DFT results

- reduced-density amorphous InGaZnO₄ (ρ = 5.53 g cm⁻³), Zn atom (neighbours O at 1.88, 1.91 and 2.00 Å; nearest metal Zn at 3.10 Å; 2.26 Å from the defect) at an O vacancy (charge +2; the missing O was bonded to 1 Ga and 2 Zn; nearest metals Zn at 2.3 Å, Ga at 2.3 Å, Ga at 3.0 Å, Zn at 3.2 Å and Ga at 3.8 Å): LAK on r2SCAN geometries (remark: such values missed their lab check; a learned potential made the glass; includes a lasting rearrangement of the glass) quadrupole coupling C_Q of ⁶⁷Zn 44.8 MHz, field-gradient asymmetry η 0.76
- amorphous HfO2 with 6.7 OH per nm², B2H6 adsorbed, 1.19 nm² cell: HSE06-D3(BJ)//r2SCAN+rVV10 (remark: not checked against measurements; one patch of a glass that a learned potential made) molecular adsorption energy (negative if bound) -0.64 eV
- SiCl₂I₂* → SiClI₂* + Cl* step on the Si-terminated IrSi(011) slab (axes b < a < c): r2SCAN+rVV10//rev-vdW-DF2 (remark: not checked against measurements) reaction energy (each species adsorbed separately) -2.05 eV
- HfZrO4 (P-1), interstitial Al, an ordered alloy: r2SCAN with HSE06 band edges (remark: a lower state may be missing; the host's gap may be too narrow) transition level above valence band (+3/+1) 4.36 eV, transition level below conduction band (+3/+1) 1.02 eV
- rock-salt yttrium monotelluride (#225), geometry optimized at the r²SCAN level: LAK (remark: without dispersion, so weakly bound layers or chains may lie too far apart; the lattice has imaginary phonons at 295 K in one or more functionals) ballistic conductance per area (across the (001) plane) 0.562 ×10¹⁵ S/m², ballistic conductance per area (across the (110) plane) 0.624 ×10¹⁵ S/m², ballistic conductance per area (across the (111) plane) 0.654 ×10¹⁵ S/m²
- surface reaction CH₃CHCH* → CH₃CCH* + H* on the Si-terminated MnP-type RhSi(011) surface (axes b < a < c): r2SCAN+rVV10//rev-vdW-DF2 (remark: not checked against measurements) reaction energy (each species adsorbed separately) 0.02 eV
- Zn-O bond cleavage in Zn(OH)(H₂O)₂-OIn(OH)₂(H₂O) (a cluster model for In, Ga, Zn or Sn oxides such as IGZO or ITO) by OH⁻ in aqueous solution, 3 additional explicit water molecules, 1 M etchant, hydrolysis: PBE0-D3(BJ)/SMD//B3LYP-D4 (remark: this method missed its lab check; the change with temperature is unreliable; the metal has fewer neighbors than in many solids, so may react far more easily than its film; the metal may hold too few waters; ωB97M-V's barriers on metals are below measured ones; forms with a further bridge, which can be much lower, were left out) log10 of the Eyring rate per bond in s⁻¹ (80 °C, 1 mol/L of etchant) 6.1
- W substituting for Ti in amorphous Ti₃₈B₂₅N₃₇, averaged over sites: PBEsol on r2SCAN geometries (remark: not checked against measurements; a learned potential made the glass) substitution energy (against bulk W and bulk Ti) 2.33 eV
- (2×2)-O/Ru(0001) (0.25 ML, hcp hollow), surface O atom (bonded to 3 Ru, and to Hf of the adsorbate; 0.5 Å above the adsorbate-free surface's top heavy atom) beside the adsorbed product of the step HfCl4 → HfCl3* + Cl*, surface coverage 0.99 nm⁻²: r2SCAN+rVV10 (remark: the product may have lower forms) shortest bond length O-Ru 2.20 Å, longest bond length O-Ru 2.49 Å, bond length O-Hf (to the adsorbate) 1.93 Å
- Si₄₀O₄₀N₁₈C₁₀H₁₄ model of amorphous SiOCN with 11 at.% hydrogen, one NH3 molecule: rev-vdW-DF2 on r2SCAN+rVV10 geometries (remark: not checked against measurements; the glass is a bond-switching model) solution energy at the lowest site (from the free gas, negative if bound, median over 5 cells) -0.70 eV
- clean TiN(100) vs. a-SiO₂ with 4.1 OH/nm², initial uptake of MoCl5 after the inhibitor pivalic acid (100 Pa; a full layer wherever it stays), p_precursor = 10 Pa: transition-state theory on r2SCAN+rVV10 (no better than guessing on published processes) (remark: this method missed its lab check on sticking probabilities; first steps on ideal surfaces, not a film's selectivity; one patch of a glass that a learned potential made; the limits are for a further step that takes 1 s or no time; the slab has a lower form; this approach missed its lab check on selectivity; uptake on TiN(100) may be too low) lower limit of log10 of the uptake rate on TiN(100) over that on SiO2 (250 °C) -19.5, upper limit of log10 of the uptake rate on TiN(100) over that on SiO2 (250 °C) 14.2
- c-silicon, N–B defect pair (N_Si–B_Si), charge -1, spin 1/2, about C3v symmetry, nucleus: B with 3 Si at 2.01 Å, part of the defect and with the most spin: r2SCAN on HSE06 geometries (remark: sensitive to the k-mesh; in a test radical the isotropic part was over 25% off the all-electron value) isotropic ¹¹B hyperfine coupling a 68.4 MHz, axial ¹¹B hyperfine coupling b (A∥ = a + 2b) 20.9 MHz
- a shorted capacitor of tetragonal (P4mm) BaTiO3 (001) between RuO2-ended SrRuO3(001) electrodes, 17 cation planes thick, ending in BaO, cubic perovskite SrRuO3 strained to fit the film, abrupt single-domain model, with Sr in place of all the outermost cations at its top interface, polarized toward the top interface: PBEsol with a finer k-mesh on r2SCAN+rVV10 geometries (remark: the same calculation in HSE06 missed its lab check; sensitive to spin; a band edge may be pinned at the Fermi level) electron barrier (interface that the polarization points away from) 0.79 eV, electron barrier (interface that the polarization points toward) 0.13 eV, hole barrier (interface that the polarization points away from) 1.01 eV, hole barrier (interface that the polarization points toward) 1.68 eV
- the gas-phase dissociation SnBr3I⁺ → SnBr2I + Br⁺: ωB97M-V//ωB97X-D3(BJ) (remark: not checked against measurements) dissociation energy at 0 K 4.80 eV
- β-Ga2O3 (C2/m) with I on 2.78% of the O sites (1.6×10²¹ cm⁻³), periodic array of neutral dopants, site beside 3 Ga (1 of them tetrahedral), at the undoped r2SCAN lattice, no spin-orbit coupling: LAK on r2SCAN geometries (remark: not checked against measurements; forms that distort the whole host were lower; the valence band edge is ill-defined) shift on doping of the lowest level into which the valence band edge splits -0.149 eV, spectral weight of the lowest level into which the valence band edge splits 56 %, shift on doping of the second-lowest level into which the valence band edge splits -0.039 eV, spectral weight of the second-lowest level into which the valence band edge splits 11 %, shift on doping of the third-lowest level into which the valence band edge splits 0.792 eV, spectral weight of the third-lowest level into which the valence band edge splits 18 %
- α-gallium nitride, interstitial Fe (Feᵢ), charge +2, spin 2, about Cs symmetry, nucleus: Ga with 4 N at 1.93 to 1.99 Å, 3.91 Å from the atom with the most spin: r2SCAN on HSE06 geometries (remark: the isotropic part lacks core polarization; in a test radical the isotropic part was over 25% off the all-electron value) isotropic ⁶⁹Ga hyperfine coupling a 23.1 MHz, axial ⁶⁹Ga hyperfine coupling b (A∥ = a + 2b) 2.00 MHz
- SiH₃CH₃ on the Si-terminated (10-12) surface of NbSi₂: rev-vdW-DF2 (remark: this method missed its lab check) adsorption energy (negative if bound) -0.85 eV, formation energy (against CH4(g), SiH4(g) and H2(g)) -0.61 eV
- Al(CH3)3 adsorbed on Al-terminated θ-CuAl2(001) precovered with 2.2 dmap per nm², 1.83 nm² cell, dmap: 1-dimethylamino-2-propoxide: rev-vdW-DF2 (remark: the surface itself rearranges) longest Al-C bond length within the adsorbate 2.00 Å
- crystalline germanium (Fd-3m) doped to 1.4×10²¹ cm⁻³ with substitutional tellurium (3.12 atomic percent), neutral dopants in a periodic supercell, undoped r2SCAN lattice parameters, without SOC, CBM taken at L: HSE06 on r2SCAN geometries (remark: this method missed its lab check; the sampled k-points may miss some valleys) rise of the absorption edge (undoped host with as many electrons in jellium) 0.685 eV, optical effective mass (undoped host with as many electrons in jellium) 0.240 m_e, unscreened plasma energy (undoped host with as many electrons in jellium) 3.97 eV
- single gas-phase pair of neutral K atoms, best candidate found for the electronic ground state: scalar-relativistic r2SCAN highest occupied orbital energy (1.1 Å apart) -2.70 eV, highest occupied orbital energy (1.2 Å apart) -3.22 eV, highest occupied orbital energy (1.3 Å apart) -3.15 eV, highest occupied orbital energy (1.4 Å apart) -2.99 eV, highest occupied orbital energy (1.5 Å apart) -2.92 eV, highest occupied orbital energy (1.6 Å apart) -2.89 eV
- shorted metal-ferroelectric-metal structure of Pca2_1 Hf₀.₅Zr₀.₅O₂(001) with Hf(0001) as top and bottom electrodes, ordered alloy, 8 cation layers thick, Hf (hcp) strained to the film's in-plane lattice, single-domain state, abrupt interfaces, polarization zero at cubic fluorite: RPBE on r2SCAN+rVV10 geometries (remark: the same calculation in r2SCAN+rVV10 missed its lab check; the electrode is strained by up to 5.1%; includes any change in the interface's bonding) change in the electron barrier on polarization switching (pointing away from the electrode minus toward it) -0.38 eV
- [TiO(H₂O)₅]²⁺ + C₆H₆O₂ ⇌ [Ti(C₆H₅O₂)(OH)(H₂O)₄]²⁺ + H₂O in water, ligand, in any protonation state: catecholate: r2SCAN-D4/SMD//B3LYP-D4 with 12 explicit outer waters (remark: not checked against measurements, and ωB97M-V/SMD's mean absolute error on binding constants is 1.8 log units) log10 of the equilibrium constant at 25 °C -0.7
- Al₂O₃ with an amorphous structure, reaction Al-O + CH3OH → Al-OCH3 + H-O of one molecule with one Al-O bond, one representative bond of length 1.81 Å between the attacked Al (bound to 4 O) and the departing O (bound to 4 Al, at 105°, 106° and 109° to the bond): transition-state theory on r2SCAN+rVV10 (remark: not checked against measurements; a learned potential made the glass; other bonds change too; the search is unsure in glasses with a metal; includes a lasting rearrangement of the glass; a higher saddle may lie on the way; no tunnelling or back reaction) log10 of the rate per bond in s⁻¹ (in equilibrium with the gas at 1 bar, 400 °C) -36.1, log10 of the rate per bond in s⁻¹ (in equilibrium with the gas at 1 bar, 900 °C) -19.6
- α-cristobalite SiO₂(101) surface with 4.9 single silanol groups per nm², intact adsorbed HfF4, surface coverage 0.61 nm⁻²: r2SCAN on r2SCAN+rVV10 geometries shift of the vacuum level by the adsorbate (relative to the adsorbate-free surface) 0.58 eV